According to r2SCAN meta-GGA, ruthenium at the coincidence-lattice interface between Cu(111) and the N-terminated (000-1) face of wurtzite-structure AlN (solute coverage 1 atom per 0.72 nm², 13:9 coincidence cell, 13.9° rotation, AlN strained -2.2% and -2.2%) (remark: this method missed its lab check; an idealized interface, with no sites tried inside the AlN; the fracture surfaces are metastable; a lower, rearranged form isn't counted; the conductor would break within itself first) has a Rice-Wang change in the work of separation per solute atom (negative if embrittling) (solute on the Cu fracture surface) of 0.29 eV and a change in the work of separation per area (solute on the Cu fracture surface) of 0.06 J/m².
According to DFT (PBEsol), magnesium at the coincidence-lattice interface of aluminum (111) with the titanium-terminated (111) face of TiN (solute coverage 1 atom per 0.90 nm², 13:12 coincidence cell, 16.1° rotation, TiN strained -1.7% and -1.7%) (remark: the same calculation in r2SCAN missed its lab check; an idealized interface, with no sites tried inside the TiN; the fracture surfaces are metastable; the conductor would break within itself first) has a Rice-Wang change in the work of separation per solute atom (negative if embrittling) (solute on the Al fracture surface) of -0.73 eV.